Calculated properties

Hf2ZrRhAu2Al3 in Amm2, Ta substituting for Zr, 1 in 4; HSE06 hybrid DFT (remark: doubtful: it includes the strain energy of another functional's geometry); ΔE_sub 1.42 eV
TiMn2Ge in Fm-3m; DFT (PBEsol); N(E) within ~0.4 eV of EF 0.774 states/eV per atom; spin polarization near the Fermi level -72.11 %; maximum site-projected spin moment 1.157 μ_B
ordered Hf0.5Zr0.5Se1.5Te0.5 in P-3m1, substitutional Br impurity at the Se site (Br_Se) (site 1 of 3), 1 out of 18; r²SCAN+D3(BJ); cell length a 3.806 angstrom; c lattice constant 25.55 angstrom; mean dopant–neighbour distance over the 3 closest atoms 2.848 angstrom; relative change in volume per atom 0.078 %
Th3P4 in I-43d; r2SCAN meta-GGA; cell length a 8.675 angstrom [experiment: a = 8.617 Å (Th3P4 type (cI28))]
alpha-sodium cobalt oxide, (11-20)-oriented surface, 7.2 Å slab; r2SCAN meta-GGA (remark: doubtful: the run may have ended in a false, metastable or unconverged electronic or spin state); ionization potential 4.62 eV
Hf3Ga3AlTl5 in F222; r2SCAN meta-GGA; average nearest-neighbor distance around Tl (CN = 12) 3.111 angstrom
Th2S2SeH2, Ce substituting for Th in a sheet, 12.5% Ce; r2SCAN meta-GGA (remark: doubtful); CBM depth below vacuum 6.13 eV
γ-lithium thiophosphate, substitutional I impurity at the S site (I_S) (site 2 of 3), 1 out of 16; evGW@r²SCAN (remark: doubtful); calculated largest energy gap near the Fermi level 2.599 eV
Nb3Au in Pm-3n, Pb substituting for Nb, 1 in 24; OFR2; N(E) within ~0.4 eV of EF 1.075 states/eV per atom
Cs2PoAt6 in Fm-3m, (111)-oriented surface, 6.9 Å slab; optB88-vdW; CBM depth below vacuum 4.24 eV
nickel monoaluminide in I41/amd, substitutional Ga impurity at the Al site (Ga_Al), 1 out of 18; r²SCAN+rVV10; N(E) within ~0.4 eV of EF 0.263 states/eV per atom
ZrGaSe in P4/nmm, (100)-oriented surface, 3.7 Å slab; HISS; N(E) within ~0.2 eV of EF 0.365 states/eV per atom
CaRh3Sn2 in P6mm, substitutional Ta impurity at the Ca site (Ta_Ca), 1 out of 6; DFT-LDA (remark: doubtful: it includes the strain energy of another functional's geometry); ΔE_sub 1.82 eV
Ra2GeO4 in I4/mmm, (001)-oriented surface, 6.7 Å slab; HSE12s; ionization potential 3.80 eV
RhCo3 in R-3m; DFT (PBEsol); N(E) within ~0.4 eV of EF 1.284 states/eV per atom; spin polarization near the Fermi level -36.93 %; G_VRH 117.9 GPa; polycrystalline Young's modulus (Hill) 303.0 GPa; c11 436.2 GPa; c12 159.8 GPa
paolovite (Pd2Sn), substitutional Pb impurity at the Sn site (Pb_Sn), 1 out of 8; r2SCAN meta-GGA; N(E) within ~0.4 eV of EF 0.342 states/eV per atom
Fe4Zn3 in I4/mmm; r2SCAN meta-GGA (remark: doubtful); lowest zone-center optical phonon frequency (negative if imaginary) 98.95 1/cm
Heusler ZrAu2In, neutral H interstitial defect (H_i), 32 atoms per supercell; r2SCAN meta-GGA; N(E) within ~0.4 eV of EF 0.352 states/eV per atom
BaAg2Al2 in P4/nmm, (100)-oriented surface, 9.2 Å slab; HSEsol; work function Φ 3.36 eV
Sn3S3Se2Te in Cm; MACE-MPA-0 (machine-learned potential) (remark: doubtful: it includes the strain energy of another functional's geometry); ΔEf -0.29 eV/atom
ZnW8N9 in R3m, close pair; DFT (PBEsol) (remark: doubtful: the average over energy may be far from the value at the Fermi level itself, and can even change the other way); N(E) within ~0.4 eV of EF 0.402 states/eV per atom
Ga2GeSe in I-42d; vdW-DF3-opt1 (remark: doubtful: the gap is so narrow that the bands may be inverted); reciprocal of the direction-averaged inverse hole effective mass 0.048 m0
Cr3GaTiSe8 in R3m, neutral interstitial Ga (Ga_i), 26 atoms per supercell; r2SCAN meta-GGA; greatest distance moved by any host atom 0.234 angstrom
La4Ag2O in I4/mmm, (100)-oriented surface, 12.4 Å slab; WC; N(E) within ~0.2 eV of EF 1.158 states/eV per atom